Sc2O2IBr (C2/m) by LDA (remark: doubtful: it includes the strain energy of another functional's geometry) => formation energy referenced to the C2/m phases of ScOI and ScOBr 14.56 meV atom⁻¹